First-principles data

| Compound | Case | Method | Remark | Result |
|---|---|---|---|---|
| amorphous Ga-Zn-O with Ga:Zn = 1:1 | Ga atom (bonded to 4 O; 3.87 Å from the defect) at an O vacancy (charge 0; the missing O was bonded to 2 Ga and 1 Zn; nearest metals Zn at 1.6 Å, Ga at 1.6 Å, Ga at 2.7 Å, Zn at 3.7 Å and Ga at 3.7 Å) | LAK on r2SCAN geometries | such values missed their lab check; a learned potential made the glass | ⁷¹Ga quadrupolar coupling constant C_Q -15.7 MHz |
| a free-standing (110) film of 2 cation layers cut from non-polar orthorhombic (Pbcn) ZrO2 | indexed on a 5.0 × 5.6 × 5.2 Å cell, bare, held to its symmetry | one-shot HSE06 on r2SCAN+rVV10 orbitals and geometries | not checked against measurements; the Pbcn crystal isn't quite a minimum; keeps its phase only while its symmetry is held; the k-mesh can miss a band edge | mean IE of the two faces 7.43 eV; electron affinity averaged over both surfaces 1.68 eV; calculated band gap (counting any surface states) 5.8 eV |
| an extra Mo atom in phosphosilicate glass with one P to eight Si | mean over cells' lowest sites | DD-PBE0 on r2SCAN geometries | not checked against measurements; the glass is a bond-switching model; this method may prefer other sites | (2+/+) thermodynamic transition level above the valence band edge 5.65 eV |
| first transition state in the aqueous cleavage of the Si-N bond of Si(NH2)-NH at a corner of the cage Si4(NH)6, whose other corners bear H (a cluster model of silicon nitride) by HF2⁻ | 3 further explicit waters, etchant at 1 mol/L, associative path; at this point: Si-F forms | B3LYP-D4/C-PCM | - | length of the Si–N bond to the leaving group 1.773 Å; imaginary frequency magnitude 146 cm⁻¹; interatomic distance r(Si-F) for the developing bond 2.296 Å; angle θ between the incipient bond and the bond to the leaving group (LG) 171 degrees |
| amorphous InGaZnO4 | O atom (bonded to 3 In; 3.03 Å from the defect) at an O vacancy holding one H (charge +1; as H on metal; the missing O was bonded to 2 Ga and 1 Zn; nearest metals Ga at 1.8 Å, Zn at 2.0 Å, Ga at 2.8 Å, In at 2.9 Å and In at 3.4 Å) | DFT-r2SCAN | not checked against measurements; a learned potential made the glass; includes a lasting rearrangement of the glass; without the cell's charged background, about 0.2 eV higher per unit of positive charge; with the core hole its sign may differ | O 1s binding energy shift without final-state effects, relative to the O average in the defect-free film -0.19 eV; initial-state O 1s core-level binding energy shift relative to the same atom in the defect-free structure -0.09 eV |
| h-boron nitride | Pb substituting for B | DFT-HSE06 | this method missed its lab check | highest thermodynamically stable charge state 1 e; lowest stable charge state q -1 e |
| SiO2 glass | one N2 molecule, at one cell's bottleneck, in a ring of 9 Si and 9 O atoms, centred 2.23 Å from the nearest atom of the undisturbed glass, closest contact N to O 2.60 Å | rev-vdW-DF2 on r2SCAN+rVV10 geometries | not checked against measurements; a learned potential made the glass | permeation barrier (highest point on the lowest-barrier path through the glass, relative to the free gas) 1.03 eV; activation energy for diffusion, from the most stable site to the top of the easiest path through the glass 1.34 eV |
| reaction Mo(EtCp)* → Mo* + (EtCp)* on Mo(110) | - | harmonic transition-state theory on optB88-vdW//rev-vdW-DF2 | the same calculation in rev-vdW-DF2 missed its lab check on barriers | log10(k_1/s⁻¹), forward step, T = 200 °C 10.6; log10(k_1/s⁻¹), forward step, T = 300 °C 11.0; log10(k_1/s⁻¹), forward step, T = 400 °C 11.3; 300 °C reverse rate constant per site at unit coverages, log10(k/s⁻¹) 10.2 |